DFT results

At the HSE06@PBE level, N incorporated on the S sublattice in 2H-SnS2 (P-3m1) (sublattice concentration 1/18) (remark: doubtful: a single step from semilocal orbitals may not be sound here) shows a net spin moment of the cell of 1 μB and a largest spin moment on one atom of 0.256 μB. At the HSE12s level, As substituting for Se (site 2 of 3) in a sheet of PdSe6I2 (1 in 24) shows an ionization energy of 6.32 eV.